| Formula | Symmetry | Case | Method | Remark | net magnetic moment μ [Bohr magnetons per atom] |
|---|---|---|---|---|---|
| Au1 Co1 O2(11-20) surface | R-3m | 4.3 Å thick film | LDA+U+SOC | - | 0.7 |
| Sc3CoZn2 | P4/mmm | - | GGA-PBEsol | - | 0.1 |
| Ga1 Ni3 Pt4(100) surface | I4/mmm | 7.7 Å thick film | r2SCAN meta-GGA | - | 0.5 |
| Ni2 Pu2 Sn1 | P4/mbm | - | HISS | not the ground state | 2.1 |